First-principles data

Formula	Space group	System	Method	Remark	Result
HgMgTe2	P63mc	-	r2SCAN+rVV10	-	theoretical bandgap energy 0.50 eV
MoS₂	-	isolated sheet	DFT (PBE)	without LO-TO splitting	ω_max(Γ) 459 cm⁻¹